Relaxed structures from a DFT study of these cases:
- atomic P on the Al/Ru-terminated RuAl(110) surface; 1.3 P atoms/nm²
- subsurface interstitial P under the Al/Ru-terminated RuAl(110) surface; 1.3 P atoms/nm²

They can include metastable forms, forms that only their symmetry keeps from distorting, and reference structures, such as a clean host or a free molecule. Many lattices were held, and may come from another functional. Learned potentials proposed many of the starting structures, and made any amorphous part.

A slab (36 Al, 1 P and 36 Ru atoms), relaxed in rev-vdW-DF2 with the first 24 atoms held:
73
Lattice="8.9748 0 0 -2.9916 8.4615 0 0 0 24.1" pbc="T T F"
Ru 4.487 0 5.5
Al 1.994 0.705 5.5
Ru -0.499 1.41 5.5
Al 5.983 2.115 5.5
Ru 3.49 2.821 5.5
Al 0.997 3.526 5.5
Ru -1.496 4.231 5.5
Al 4.986 4.936 5.5
Ru 2.493 5.641 5.5
Al 0 6.346 5.5
Ru -2.493 7.051 5.5
Al 3.989 7.756 5.5
Al 0 0 7.615
Ru 6.482 0.705 7.615
Al 3.989 1.41 7.615
Ru 1.496 2.115 7.615
Al -0.997 2.821 7.615
Ru 5.485 3.526 7.615
Al 2.992 4.231 7.615
Ru 0.499 4.936 7.615
Al -1.994 5.641 7.615
Ru 4.487 6.346 7.615
Al 1.994 7.051 7.615
Ru -0.499 7.756 7.615
Al 1.996 0.694 9.71
Ru -0.498 1.412 9.724
Al 5.983 2.115 9.712
Ru 3.49 2.819 9.724
Al 0.995 3.536 9.71
Ru 7.477 4.232 9.721
Al 4.984 4.936 9.712
Ru 2.494 5.645 9.721
Al 0 6.346 9.716
Ru 6.481 7.047 9.721
Al 3.991 7.756 9.712
Ru 1.497 8.46 9.721
Ru 6.485 0.705 11.826
Al 3.992 1.402 11.839
Ru 1.496 2.115 11.804
Al -1.001 2.828 11.839
Ru 5.481 3.526 11.826
Al 2.989 4.238 11.839
Ru 0.495 4.944 11.842
Al -1.995 5.64 11.849
Ru 4.487 6.346 11.829
Al 1.995 7.051 11.849
Ru -0.495 7.747 11.842
Al -2.989 8.453 11.839
Al 1.982 0.733 13.893
Ru 8.471 1.409 13.929
Al 5.983 2.115 13.925
Ru 3.495 2.821 13.929
Al 1.009 3.496 13.893
Al 4.979 4.934 13.933
Al 3.995 7.756 13.933
Ru -1.486 4.234 13.959
Ru 2.482 5.638 13.961
Al 0 6.345 13.977
Ru -2.483 7.053 13.961
Ru 1.485 8.457 13.959
Ru 6.484 0.711 16.028
Ru 1.495 2.114 16.023
Ru 5.481 3.517 16.028
Al 6.948 5.623 16.047
Ru 4.487 6.345 16.033
Al 2.025 7.067 16.047
Al 8.952 0.012 16.064
Al 3.996 1.428 16.062
Al 7.969 2.8 16.062
Al 3.014 4.217 16.065
Ru 0.52 4.881 16.107
Ru -0.52 7.809 16.107
P -0.002 6.344 17.689

A slab (36 Al, 1 P and 36 Ru atoms), relaxed in rev-vdW-DF2 with the first 24 atoms held:
73
Lattice="8.9748 0 0 -2.9916 8.4615 0 0 0 24.1" pbc="T T F"
Ru 4.487 0 5.5
Al 1.994 0.705 5.5
Ru -0.499 1.41 5.5
Al 5.983 2.115 5.5
Ru 3.49 2.821 5.5
Al 0.997 3.526 5.5
Ru -1.496 4.231 5.5
Al 4.986 4.936 5.5
Ru 2.493 5.641 5.5
Al 0 6.346 5.5
Ru -2.493 7.051 5.5
Al 3.989 7.756 5.5
Al 0 0 7.615
Ru 6.482 0.705 7.615
Al 3.989 1.41 7.615
Ru 1.496 2.115 7.615
Al -0.997 2.821 7.615
Ru 5.485 3.526 7.615
Al 2.992 4.231 7.615
Ru 0.499 4.936 7.615
Al -1.994 5.641 7.615
Ru 4.487 6.346 7.615
Al 1.994 7.051 7.615
Ru -0.499 7.756 7.615
Al 1.995 0.703 9.714
Ru -0.498 1.408 9.716
Al 5.982 2.113 9.713
Ru 3.489 2.821 9.726
Al 0.996 3.529 9.713
Ru -1.495 4.229 9.716
Al 4.986 4.936 9.711
Ru 2.494 5.641 9.722
Al 0.001 6.344 9.714
Ru -2.493 7.053 9.716
Al 3.988 7.756 9.72
Ru 1.496 8.459 9.722
Ru 6.484 0.708 11.836
Al 3.99 1.408 11.845
Ru 1.493 2.119 11.827
Al -0.997 2.818 11.82
Ru 5.482 3.526 11.828
Al 2.99 4.233 11.848
Ru 0.501 4.935 11.842
Al -1.994 5.641 11.821
Ru 4.493 6.341 11.836
Al 1.999 7.05 11.848
Ru -0.5 7.749 11.83
Al 5.98 8.459 11.833
Al 2.033 0.721 13.892
Al 5.981 2.122 13.927
Ru 7.477 4.227 13.906
Al 4.991 4.926 13.938
Al -0.013 6.349 13.946
Al 3.949 7.739 13.919
Ru 8.484 1.38 13.967
Ru 3.489 2.823 13.955
Al 0.996 3.514 13.954
Ru 2.492 5.636 13.961
Ru 6.467 7.076 13.967
Ru 1.494 8.459 13.963
P 0.013 0.006 15.841
Ru 1.419 2.032 16.028
Ru 5.46 3.492 16.031
Ru 0.515 4.958 16.03
Al 1.991 7.078 16.041
Ru -0.626 7.752 16.025
Ru 6.595 0.754 16.06
Al 3.968 1.372 16.076
Al -1.004 2.916 16.075
Al 2.985 4.221 16.085
Al 7.003 5.542 16.073
Ru 4.587 6.382 16.061
Al 4.064 7.791 17.957

A slab (36 Al, 1 P and 36 Ru atoms), relaxed in rev-vdW-DF2 with the first 24 atoms held:
73
Lattice="8.9748 0 0 -2.9916 8.4615 0 0 0 24.1" pbc="T T F"
Ru 4.487 0 5.5
Al 1.994 0.705 5.5
Ru -0.499 1.41 5.5
Al 5.983 2.115 5.5
Ru 3.49 2.821 5.5
Al 0.997 3.526 5.5
Ru -1.496 4.231 5.5
Al 4.986 4.936 5.5
Ru 2.493 5.641 5.5
Al 0 6.346 5.5
Ru -2.493 7.051 5.5
Al 3.989 7.756 5.5
Al 0 0 7.615
Ru 6.482 0.705 7.615
Al 3.989 1.41 7.615
Ru 1.496 2.115 7.615
Al -0.997 2.821 7.615
Ru 5.485 3.526 7.615
Al 2.992 4.231 7.615
Ru 0.499 4.936 7.615
Al -1.994 5.641 7.615
Ru 4.487 6.346 7.615
Al 1.994 7.051 7.615
Ru -0.499 7.756 7.615
Al 5.995 2.082 9.645
Al 3.977 7.792 9.643
Al 1.994 0.705 9.743
Ru -0.481 1.419 9.746
Ru 3.496 2.813 9.733
Al 1 3.535 9.739
Ru 7.481 4.222 9.735
Al 4.987 4.934 9.666
Ru 2.492 5.65 9.735
Al -0.002 6.338 9.739
Ru 6.476 7.058 9.732
Ru 1.48 8.455 9.745
Ru 5.506 3.46 11.748
Ru 4.467 6.413 11.738
Ru 6.483 0.705 11.793
Al 2.93 4.21 11.815
Al -1.93 5.66 11.813
Al 0.023 0.01 11.891
Al 3.969 1.4 11.893
Ru 1.501 2.121 11.893
Al -0.973 2.83 11.894
Ru 0.5 4.936 11.913
Al 1.971 7.043 11.893
Ru -0.502 7.752 11.891
P 4.989 4.946 13.278
Al 6.005 2.06 13.915
Al 3.975 7.803 13.909
Ru 4.504 0 13.997
Al 1.995 0.704 13.967
Ru 8.468 1.411 13.997
Al 1.031 3.559 14.003
Al -0.034 6.325 13.996
Ru 3.655 2.944 14.07
Ru 7.28 4.22 14.075
Ru 2.702 5.644 14.068
Ru 6.316 6.917 14.064
Al 4.996 4.853 15.472
Ru 6.493 0.695 15.992
Al 0.087 0.068 16.113
Al 3.915 1.357 16.119
Ru 1.54 2.109 16.064
Al -0.839 2.84 16.126
Ru 0.472 4.958 16.071
Al 1.862 7.038 16.122
Ru -0.524 7.787 16.066
Al 2.784 4.224 16.431
Al -1.851 5.737 16.426
Ru 4.322 6.798 16.548
Ru 5.713 2.993 16.645

A slab (36 Al, 1 P and 36 Ru atoms), relaxed in rev-vdW-DF2 with the first 24 atoms held:
73
Lattice="8.9748 0 0 -2.9916 8.4615 0 0 0 24.1" pbc="T T F"
Ru 4.487 0 5.5
Al 1.994 0.705 5.5
Ru -0.499 1.41 5.5
Al 5.983 2.115 5.5
Ru 3.49 2.821 5.5
Al 0.997 3.526 5.5
Ru -1.496 4.231 5.5
Al 4.986 4.936 5.5
Ru 2.493 5.641 5.5
Al 0 6.346 5.5
Ru -2.493 7.051 5.5
Al 3.989 7.756 5.5
Al 0 0 7.615
Ru 6.482 0.705 7.615
Al 3.989 1.41 7.615
Ru 1.496 2.115 7.615
Al -0.997 2.821 7.615
Ru 5.485 3.526 7.615
Al 2.992 4.231 7.615
Ru 0.499 4.936 7.615
Al -1.994 5.641 7.615
Ru 4.487 6.346 7.615
Al 1.994 7.051 7.615
Ru -0.499 7.756 7.615
Ru 6.497 6.994 9.635
Ru 4.506 0.018 9.737
Al 1.999 0.704 9.725
Ru -0.505 1.433 9.711
Al 5.977 2.125 9.749
Ru 3.472 2.807 9.739
Al 1 3.529 9.748
Ru -1.499 4.254 9.691
Al 4.963 4.913 9.727
Ru 2.49 5.645 9.726
Al 0.023 6.36 9.73
Al 3.983 7.765 9.726
Al 6.038 8.297 11.572
Al -1.043 2.953 11.768
Al 2.963 4.205 11.841
Al -2.004 5.677 11.824
Ru 4.465 6.333 11.844
Ru 6.612 0.746 11.947
Al 3.998 1.432 11.869
Ru 1.38 2.052 11.944
Ru 5.477 3.553 11.883
Ru 0.484 4.964 11.879
Al 2.01 7.085 11.852
Ru -0.469 7.776 11.861
P -0.39 1.127 13.521
Ru -2.549 7.238 13.895
Ru 4.549 0.029 14.001
Al 2.137 0.703 14.018
Al 5.91 2.186 13.98
Ru 3.437 2.855 14.009
Al 0.983 3.582 13.959
Ru 7.446 4.316 13.986
Al 4.969 4.989 13.994
Ru 2.469 5.629 13.96
Al -0.016 6.4 14
Al 3.914 7.675 13.984
Ru 8.122 2.307 15.481
Ru 6.437 0.645 16.116
Al 4.037 1.454 16.143
Ru 1.551 2.199 16.099
Ru 5.564 3.586 16.107
Al 3.026 4.296 16.148
Ru 0.373 4.841 16.101
Al 6.914 5.816 16.052
Ru 4.426 6.453 16.08
Al 1.889 6.942 16.109
Ru -0.492 7.832 16.096
Al -2.934 8.441 16.215
Al 7.612 3.688 17.497

A slab (36 Al, 1 P and 36 Ru atoms), relaxed in rev-vdW-DF2 with the first 24 atoms held:
73
Lattice="8.9748 0 0 -2.9916 8.4615 0 0 0 24.1" pbc="T T F"
Ru 4.487 0 5.5
Al 1.994 0.705 5.5
Ru -0.499 1.41 5.5
Al 5.983 2.115 5.5
Ru 3.49 2.821 5.5
Al 0.997 3.526 5.5
Ru -1.496 4.231 5.5
Al 4.986 4.936 5.5
Ru 2.493 5.641 5.5
Al 0 6.346 5.5
Ru -2.493 7.051 5.5
Al 3.989 7.756 5.5
Al 0 0 7.615
Ru 6.482 0.705 7.615
Al 3.989 1.41 7.615
Ru 1.496 2.115 7.615
Al -0.997 2.821 7.615
Ru 5.485 3.526 7.615
Al 2.992 4.231 7.615
Ru 0.499 4.936 7.615
Al -1.994 5.641 7.615
Ru 4.487 6.346 7.615
Al 1.994 7.051 7.615
Ru -0.499 7.756 7.615
Al 2.044 0.789 9.579
Ru 8.447 1.428 9.735
Al 5.983 2.129 9.75
Ru 3.495 2.857 9.715
Ru -1.463 4.237 9.729
Al 5.033 4.937 9.707
Ru 2.533 5.57 9.657
Al 0.053 6.331 9.734
Al 3.981 7.754 9.71
Al 0.997 3.501 9.778
Ru -2.472 7.103 9.791
Ru 1.511 8.458 9.789
P -1.443 7.917 11.623
Al 2.311 6.791 11.676
Al 3.971 1.694 11.827
Al 8.445 0.215 11.916
Ru 1.496 1.895 11.909
Al -1.001 2.845 11.893
Ru 5.504 3.578 11.89
Al 3.016 4.214 11.919
Ru 0.576 4.924 11.917
Al -1.9 5.48 11.862
Ru 4.622 6.308 11.879
Ru 6.174 0.683 12.04
Ru 0.467 7.87 12.565
Ru -2.262 7.177 13.786
Al 6.007 2.297 14.04
Al 1.032 3.539 14.043
Ru -1.454 4.264 14.027
Al 5.053 5.005 14.049
Ru 2.515 5.733 14.033
Al 4.11 7.706 14.005
Ru 8.445 1.454 14.066
Ru 3.52 2.885 14.098
Al 2.004 0.887 14.235
Al 0.066 6.178 14.272
Ru 4.651 0.193 14.637
Al 0.101 0.036 16.111
Ru 6.462 0.658 16.094
Al -1.921 5.713 16.144
Ru 4.599 6.438 16.115
Ru 1.448 2.243 16.235
Al 7.919 2.831 16.166
Ru 5.523 3.626 16.19
Al 3.061 4.332 16.184
Ru -0.388 7.837 16.168
Ru 0.529 4.863 16.259
Al 3.888 1.693 16.532
Al 2.054 6.857 16.455

A slab (36 Al, 1 P and 36 Ru atoms), relaxed in rev-vdW-DF2 with the first 24 atoms held:
73
Lattice="8.9748 0 0 -2.9916 8.4615 0 0 0 24.1" pbc="T T F"
Ru 4.487 0 5.5
Al 1.994 0.705 5.5
Ru -0.499 1.41 5.5
Al 5.983 2.115 5.5
Ru 3.49 2.821 5.5
Al 0.997 3.526 5.5
Ru -1.496 4.231 5.5
Al 4.986 4.936 5.5
Ru 2.493 5.641 5.5
Al 0 6.346 5.5
Ru -2.493 7.051 5.5
Al 3.989 7.756 5.5
Al 0 0 7.615
Ru 6.482 0.705 7.615
Al 3.989 1.41 7.615
Ru 1.496 2.115 7.615
Al -0.997 2.821 7.615
Ru 5.485 3.526 7.615
Al 2.992 4.231 7.615
Ru 0.499 4.936 7.615
Al -1.994 5.641 7.615
Ru 4.487 6.346 7.615
Al 1.994 7.051 7.615
Ru -0.499 7.756 7.615
Al 1.989 0.713 9.729
Ru -0.521 1.486 9.653
Al 5.942 2.089 9.746
Ru 3.49 2.821 9.73
Al 1.038 3.552 9.745
Ru 7.501 4.156 9.654
Al 4.991 4.928 9.729
Ru 2.518 5.663 9.745
Al 0.003 6.326 9.73
Ru -2.493 7.051 9.719
Al 3.985 7.777 9.729
Ru 1.471 8.439 9.745
Al -0.097 0.273 11.635
Al 7.075 5.369 11.639
Ru 6.449 0.704 11.899
Al 3.967 1.387 11.852
Ru 1.512 2.14 11.891
Al 7.977 2.821 11.945
Ru 5.467 3.501 11.891
Al 3.012 4.254 11.852
Ru 0.529 4.937 11.899
Ru 4.614 6.4 11.91
Al 1.994 7.051 11.881
Ru -0.627 7.703 11.911
P -2.495 7.056 13.105
Al 2.021 0.758 14.049
Al 5.995 2.114 14.012
Ru 3.49 2.821 13.959
Al 0.984 3.527 14.011
Al 4.96 4.883 14.048
Ru 2.55 5.645 13.996
Ru 1.438 8.457 13.996
Ru 8.509 1.299 14.069
Ru -1.529 4.339 14.071
Al 0.09 6.317 14.062
Al 3.897 7.785 14.062
Ru -2.491 7.047 15.255
Al 3.956 1.45 16.103
Al 7.977 2.819 16.13
Al 3.024 4.191 16.103
Al 1.994 7.05 16.124
Ru 6.401 0.745 16.159
Ru 1.501 2.163 16.152
Ru 5.478 3.478 16.153
Ru 0.579 4.894 16.159
Ru 4.437 6.318 16.22
Ru -0.448 7.784 16.22
Al 8.803 0.395 16.779
Al -1.821 5.241 16.784
